Simulation summary

Calculations on YPt3P (space group P4mm) with DFT (r2SCAN) yield an intensity reflection coefficient at 450 nm of 51 %, an intensity reflection coefficient at 550 nm of 54 %, an intensity reflection coefficient at 633 nm of 59 % and an intensity reflection coefficient at 650 nm of 60 %.